ordered HgTe0.8Se0.2 [R3m] | r²SCAN+rVV10 | bulk modulus B_0 45 GPa
ordered CdTe0.75Se0.25 [Pmm2] | phonons at Γ and the response to a field (r²SCAN+rVV10) | static dielectric constant ε_s (AMSET input) 10.5 | effective polar phonon energy 22 meV
Ga2AlTe3 [C2/m] | r²SCAN+D4 | κ_L along a at room temperature (BTE, r2SCAN) 1.95 W/(m·K) | b-axis κ_l at room temperature obtained by solving the BTE with the r²SCAN functional 11.38 W/(m·K) | κ_ph ∥ c (300 K, BTE, r2SCAN) 2.64 W/(m·K) | proportion of heat-carrying phonon scattering due to four-phonon interactions in an r2SCAN BTE calculation at room temperature 8.0 % | phonon mean free path at 50% cumulative lattice thermal conductivity at room temperature (BTE, r2SCAN) 66.6 nm | κ_L (avg., isotopically pure, 300 K, r2SCAN-BTE) 5.88 W/(m·K)
Ti4InAlN2 [P-3m1] | r2SCAN | average volume per atom 13.7 Å3/atom
Ba2As [R-3m] | r²SCAN+rVV10 (remark: the magnetic order is undecided) | largest atomic magnetic moment 0.05 μ_B | μ_0M 0.07 T | absolute spin polarisation at the Fermi level 45 %
Na3Co2AlO6 [C2/m] | r²SCAN+U | net magnetic moment μ 0.00 μ_B/atom
ScO2 [C2/m] | r2SCAN | bulk modulus B_0 191 GPa
P4Se5 [P21] | r²SCAN, static, by perturbation theory | largest zero-frequency second-harmonic coefficient d for co-polarized fields 38.75 pm/V | powder-averaged static SHG coefficient 22.72 pm/V
Sc2SeS2 [Fddd], (013) slab | r2SCAN | ionisation energy 5.81 eV
Zr3GaO [Cmcm] | r2SCAN | net magnetic moment μ 0.00 μ_B/atom
CuVO3 [P-1], temperature: 600, bands: hse06, carriers: electrons, doping: 19 | AMSET without the carriers' screening of phonons (r²SCAN's bands fitted to HSE06's, with spin-orbit coupling) | Seebeck coefficient calculated with AMSET at 600 K and an electron concentration of 10¹⁹ cm⁻³ -576 μV/K | maximum n-type power factor at 600 K (AMSET) 2.0 μW/(cm K²) | maximum n-type power factor along the best axis at 600 K (AMSET) 3.1 μW/(cm K²) | n-type power factor anisotropy at 600 K (AMSET, best-axis peak over worst-axis value at the same doping) 2.6 | peak dimensionless figure of merit for electron carriers at 600 K with an assumed phonon thermal conductivity κ_ph 0.12
Sr3NiOs2O9 [P-3m1], (0001) slab | r2SCAN | surface energy σ 1.28 J m⁻²
pyrite-type MgTe2 [Pa-3] | G₀W₀@r²SCAN | onset energy of fast electron-initiated impact ionization (G0W0) 5.52 eV | one-shot GW band gap adopted for the impact-ionization rate calculation 2.25 eV | G0W0 onset energy for rapid impact ionization by hot holes 3.9 eV | G0W0 electron lifetime at 15 eV above the CBM 0.54 fs
D019 MoIr3 | r2SCAN | Fermi velocity (RMS average) 5.51 10⁵ m/s | ħω_p,a 5.50 eV | plasma energy along the b direction 5.50 eV | Drude plasma frequency for E ∥ c 5.82 eV
MgCd2Te3 [Cc] | ensemble Monte Carlo (on r²SCAN's valleys corrected by HSE06) | electron drift velocity under an applied field of 100 kV/cm 0.64 10⁷ cm/s
Y3Rh4Hg [R-3m] | PBEsol | average volume per atom 18.4 Å3/atom
Ag2HgSnS4 [I-42m] | r²SCAN+rVV10 | calculated energy gap 0.27 eV; vs measured: Ag2HgSnS4 (orthorhombic): band gap = 1.38 eV (298 K)
Y3Ge3Si2 [Fdd2] | r2SCAN | average volume per atom 20.9 Å3/atom
HgCd2Se2S [Cmc21] | r²SCAN+rVV10 | net magnetic moment μ 0.00 μ_B/atom
Li2TiV2O6 [C2/m] | r²SCAN+U | largest atomic magnetic moment 1.47 μ_B | μ_0M 0.00 T | FM stabilisation energy against the most favourable competing order -25 meV per magnetic atom
Ti6Ni7 [R-3m] | r2SCAN | second-highest principal plasma energy divided by the highest 1 | flat-surface absorptance averaged over the solar spectrum 36 % | T_vis (daylight, 10 nm thick film) 20 % | negative of the ratio of the real to the imaginary part of the permittivity at 633 nm 0.27 | R(633 nm) 63 % | variation of reflectance R with polarisation at 633 nm 5 points
olivine-type Mn2SiS4 [Pnma] | HSE06 | calculated direct band gap 2.53 eV
Ba2Zr7O16 [R-3] | r2SCAN | average volume per atom 13.2 Å3/atom
CsGdSe4 [P4/nbm] | HSE06 with independent particles, at long wavelengths | long-wavelength birefringence in the independent-particle approximation with HSE06 bands 0.436 | HSE06 independent-particle refractive index in the long-wavelength limit 2.49
BaBi2Ta2O9 [I4/mmm], (103) surface | r2SCAN | surface energy σ 0.94 J m⁻²
La2SeF4 [R-3m], (01-12) surface | r2SCAN | surface energy σ 0.79 J m⁻²
HfAu2 [I4/mmm] | r2SCAN (remark: the magnetic order is undecided) | net magnetic moment μ 0.06 μ_B/atom
YGe3 [Cmcm] | PBEsol | average volume per atom 20.0 Å3/atom
InTa3O9 [P21/m], (10-2) slab | r2SCAN | surface energy σ 0.81 J m⁻²
Y4C2F [R-3m], (0001) surface | r2SCAN | surface energy σ 0.39 J m⁻²
alpha-La2S3, wavelength: 670, thickness: 2000, diameter: 20, bias: 3, gap: HSE06, bands: semilocal, electron mobility: 30 | HSE06, with r²SCAN's spin-orbit correction (remark: with an input set by hand) | calculated photodiode E_g 1.57 eV
CdSb4O9 [P2/c], temperature: 300, mass of: Sb, mass: 209.0 | Boltzmann equation in r²SCAN, with Sb's mass set to 209 | off-diagonal share of the phonon thermal conductivity at room temperature from r2SCAN Boltzmann transport with one atomic species assigned a different mass 14.31 % | r2SCAN BTE 4ph share of heat-carrying phonon scattering at room temperature with mass substitution on one element 7.4 % | phonon MFP at 50% κ_L accumulation at room temperature from the r2SCAN BTE with the atomic mass of one element modified 43.6 nm | κ_ph,a (300 K, r2SCAN BTE, modified mass for one atomic species) 2.10 W/(m·K) | κ_l,b (300 K, BTE, r2SCAN, mass substitution on one element) 2.11 W/(m·K) | phonon thermal conductivity in the c direction at room temperature from the BTE with r2SCAN force constants and one element assigned a different mass 3.10 W/(m·K)